1. TiPtSn2S8 (space group P2/m): DFT-LDA (remark: doubtful: the gap is so narrow that the bands may be inverted) conduction-band effective mass 0.95 mₑ